{"formula": "an O vacancy near the interface of SiO2 on 4H-SiC(11-20)", "case": "4.0 Å into the amorphous SiO2 from interface 2, at a site bonded to 2 Si", "xc": "r2SCAN", "remark": "one site in one model; a metastable level in HSE06; not converged with the cell's size; the same calculation in HSE06 missed its lab check", "position of the +2/+1 charge transition level relative to the valence-band maximum of 4H-SiC [eV]": 0.60}